interstitial hydrogen near the interface of a HfO2/SiO2 stack on Si0.75Ge0.25(001) strained to the Si lattice, 0.6 Å into the Si0.75Ge0.25 from interface 1, the upper (001) face of Si0.75Ge0.25 against SiO2, bonded to 2 Si at charge +1, bonded to 1 Si at charge -1 / HISS (remark: one site in one model; shallow levels aren't counted; its rebonding leaves an atom further out short of a bond) / lowest-energy charge state with the Fermi level at the Si0.75Ge0.25 valence band edge 1 e / stable charge state at the CBM of Si0.75Ge0.25 -1 e
SiH2I2 adsorbed on Si-terminated Mo3Si(110) precovered with 14.8 F per nm², periodic surface cell of 1.35 square nanometres / rev-vdW-DF2 (remark: this method missed its lab check on clean surfaces; the surface itself rearranges; the layer rearranges into a lower form than its reference; an adsorbed state may be short-lived; it may split as it lands; may include a further rebuilding of the surface) / ΔE_ads (negative for stable adsorption) -0.38 eV
[Pt(NH3)3(H2O)]²⁺(aq) ⇌ [Pt(NH3)3(OH)]⁺(aq) + H⁺(aq) / ωB97M-V/SMD//B3LYP-D4 with 12 explicit outer waters (remark: this method missed its lab check; the method's mean absolute error on like measurements is 1.6 log units) / acid ionization constant (pK_a) at 25 °C 1.6 / ΔG° of reaction at 25 °C 8.9 kJ/mol
wurtzite gallium(III) nitride, (Al_Ga + Zn_Ga) complex, charge 0, spin 1/2, about C1 symmetry, nucleus: Ga with 4 N at 1.93 to 1.96 Å, 1.95 Å from the atom with the most spin, the 3rd highest in isotropic coupling's size of 3 such / DD-PBE0 on HSE06 geometries (remark: the isotropic part lacks core polarization) / gallium-69 contact hyperfine constant -80.7 MHz / ⁶⁹Ga anisotropic hyperfine parameter b (A∥ = a + 2b) 1.64 MHz
F on O's site in amorphous In-Ga oxide (In:Ga = 1:2), mean over 3 sites with 3 Ga around the replaced O / DFT-HSE06 (remark: a learned potential made the glass; not checked against measurements) / Fermi level, counted upwards from the conduction band minimum, at which the ion takes two electrons and parts into a neutral O vacancy and a distant ion (charge +1) 0.72 eV
gas-phase oxidative addition RhCp(CO) + H2S → RhHCp(SH)(CO) / ωB97X-D3(BJ) / entropy change of the reaction at 298 K and 1 bar -156.8 J/(mol K) / zero-point energy correction to the reaction enthalpy 12.4 kJ/mol
monoclinic gallia, (Fe_Ga + Hf_Ga) complex, charge +1, spin 5/2, on the Ga site with 6 O at a mean 2.00 Å and the Ga site with 6 O at a mean 2.00 Å, about C1 symmetry, nucleus: Ga with 4 O at 1.83 to 1.86 Å, 3.29 Å from the atom with the most spin / DD-PBE0 on HSE06 geometries (remark: the isotropic part lacks core polarization) / gallium-69 contact hyperfine constant 5.21 MHz / ⁶⁹Ga anisotropic hyperfine parameter b (A∥ = a + 2b) 0.82 MHz
the reactant complex of the gas-phase oxidative addition Rh(Me-amd)(CO) + PH3 → RhH(Me-amd)(PH2)(CO), singlet; Me-amd: N,N'-dimethylacetamidinate / ωB97X-D3(BJ) / relative entropy at 298 K and 1 bar (vs. separated reactants) -155.1 J/(mol K) / Hirshfeld charge of the first reactant fragment -0.14 e
bare Ta(110), ordered monolayer of the alcohol C10H5F17O (R-OH → RO* + ½ H2, R = 1H,1H,2H,2H-perfluorodecyl) / r2SCAN+rVV10 on rev-vdW-DF2 geometries (remark: this kind of calculation missed its lab check) / packing density with the lowest energy per molecule among 2.61, 3.26 and 3.72 3.26 molecules/nm²
[Ce(NO3)(H2O)7]²⁺(aq), capped square antiprismatic, doublet, ligand bound by 2 O; ligand, in any protonation state: nitrate / B3LYP-D4/C-PCM with no outer waters / maximum harmonic vibrational wavenumber 3838 cm-1
the reaction Ta(HF)(NH)* → Ta(NH)* + HF* on N-terminated ε-TaN(10-11) / harmonic transition-state theory on r2SCAN+rVV10//rev-vdW-DF2 (remark: the same calculation in rev-vdW-DF2 missed its lab check on barriers; freeing the products takes more than this barrier; a reactant or product has no intact minimum; further bonds break past the saddle) / log10 k_fwd (s⁻¹) at 200 °C 10.5 / log10 k_fwd (s⁻¹) at 300 °C 10.9 / log10 k_fwd (s⁻¹) at 400 °C 11.2
transfer of a N(CH3)2 ligand from adsorbed Mo((CH3)3CN)2(N(CH3)2)2 to the Mo(321) surface, giving Mo((CH3)3CN)2(N(CH3)2)* + N(CH3)2*, with 5.4 Al atoms per nm² already adsorbed, periodic surface cell of 1.67 square nanometres / optB88-vdW//rev-vdW-DF2 (remark: the same calculation in rev-vdW-DF2 missed its lab check on clean surfaces' barriers) / forward activation barrier from the adsorbed reactant 0.11 eV / transition-state energy relative to the gas-phase reactant -2.93 eV / difference in gas-referenced transition-state energy between the covered and clean surfaces (covered − clean) 1.45 eV
anatase TiO2(001) surface hydroxylated with 4.7 singly coordinated (terminal) OH per nm², reaction OH* + N2H4 → NHNH2* + H2O (surface group's replacement), 1.28 nm² simulation cell / r2SCAN+rVV10 / ΔZPE‡ (transition state minus adsorbed state) -0.13 eV / difference in zero-point energy between the transition state and the separated reactants 0.00 eV / zero-point correction to E_ads before reaction 0.13 eV / zero-point vibrational energy (ZPVE) correction to the reaction energy between separated reactants and separated products -0.04 eV
an O vacancy near the interface of Al2SiO5 on GaN(0001), 5.0 Å into the amorphous Al2SiO5 from interface 1, the Ga face, (0001), of GaN against Al2SiO5, at a site bonded to 2 Al + 1 Si / HISS (remark: one site in one model; shallow levels aren't counted; a lower structure may be missing) / lowest-energy charge state with the Fermi level at the GaN valence band edge 2 e / stable charge state at the CBM of GaN 0.00 e
amorphous In-Ga oxide (In:Ga = 1:5), Ga atom (bonded to 4 O at 1.81 to 1.86 Å), defect-free, quenched sample 5 / r2SCAN with semicore states (remark: such values missed their lab check; a learned potential made the glass; the sign means little, as η is near 1) / ⁷¹Ga quadrupolar coupling constant C_Q -22.4 MHz
InGaZnO4 [P2/m], interstitial O next to interstitial O, with its cations ordered, net spin 1 μB at charge -1 and 0 μB at charge -2 / DFT-HSE06 (remark: one charge is never the lowest (negative U); the pair isn't bound at some charges; such values missed their lab check) / 0 K emission peak width (FWHM) for capture of a VBM hole by the -2 charge state 0.44 eV
reaction HCl* → Cl* + H* on Ru/Si-terminated CsCl-type RuSi(110) precovered with 6.2 P per nm², periodic surface cell of 0.97 square nanometres / rev-vdW-DF2 / TS Cl···H distance (bond cleavage) 1.53 Å / magnitude of the imaginary frequency at the transition state in the rigid-slab approximation 333 cm-1 / transition-state net Bader charge of the adsorbate -0.21 e / zero-point energy contribution to the forward activation barrier -0.07 eV
a free-standing (101) film of 8 cation layers cut from polar orthorhombic (Pca21) ZrO2, polar axis c, with 3 × (O replaced by NH) on each face per 37 Å² cell / r2SCAN+rVV10 (remark: not checked against measurements; it may have no barrier to the lower form; only metastable) / mean bond length of oxygen with 3 cation neighbours on the positively polarised face 2.13 Å / average Bader charge of 3-fold coordinated O on the positive polar surface -1.37 e
cubic aluminum [Fm-3m], Si impurity / PBEsol on r2SCAN geometries (remark: the same calculation in r2SCAN missed its lab check on differences between solutes) / equilibrium vacancy-mechanism diffusion activation energy Q, measured from its lowest-energy site 1.22 eV
hexagonal zinc(II) sulfide [P63mc], wurtzite, (0001)[1-100] shear, all other stress components relaxed / DFT-r2SCAN / deformation energy (35% strain in shear) 170.9 meV per atom
rhombohedral perovskite lanthanum aluminum oxide, (N_O + N_O) complex, charge +4, C1 symmetry, local vibrational mode: the only one, mainly a stretch of N-N / PBEsol at r2SCAN's lattice (remark: its lab check passed, but had no case like this; the structure may be metastable in r2SCAN) / ω_harm 2154 cm-1
HfZrO4 [Pc], F on O's site next to Y on Zr's site, polar orthorhombic phase, Hf and Zr in alternate (001) planes, charge 0, on the O site with 2 Zr at 2.04 to 2.16 Å and 1 Hf at 2.13 Å / DFT-r2SCAN / net atomic charge from Bader analysis for one O atom 2.3 Å from the center of the defect -1.33 e / net atomic charge from Bader analysis for one O atom 2.4 Å from the center of the defect -1.35 e / net atomic charge from Bader analysis for one O atom 2.5 Å from the center of the defect -1.33 e / net atomic charge from Bader analysis for one O atom 2.7 Å from the center of the defect -1.34 e / net atomic charge from Bader analysis for one O atom 2.8 Å from the center of the defect -1.35 e / net atomic charge from Bader analysis for one O atom 2.9 Å from the center of the defect -1.36 e
argutite (germanium oxide), Rh_Ge, spin-polarized, total moment 1 μB at charge state 0 and 0 μB at charge state -1 / HSE06 + one-dimensional multiphonon theory (remark: other routes probably dominate; such values missed their lab check badly, and real capture can be far faster) / hole-capture cross section of the -1 charge state at 300 K, direct multiphonon process 2.9e-17 cm² / hole-capture cross section of the -1 charge state at 150 K, direct multiphonon process 4e-17 cm² / hole-capture cross section of the -1 charge state at 450 K, direct multiphonon process 3.9e-17 cm² / direct multiphonon rate coefficient for hole capture at T = 300 K into the defect with initial charge q = -1 3e-10 cm³/s / thermal activation energy of σp near 300 K, hole capture by the defect in charge state -1 0.01 eV
gaseous In(OH)(Me-amd)2, name: bis(N,N'-dimethylacetamidinato)(hydroxo)indium / binary-encounter-Bethe (BEB) theory on Hartree-Fock orbitals with an ωB97M-V threshold (remark: not checked against measurements) / energy of the electron-impact ionisation cross-section maximum 80 eV